First-principles data

* monoclinic AlInPAs [Pm]: SCAN (remark: doubtful: it includes the strain energy of another functional's geometry) formation energy referenced to the Pmn21 phases of In2PAs and Al2PAs 12.37 meV/atom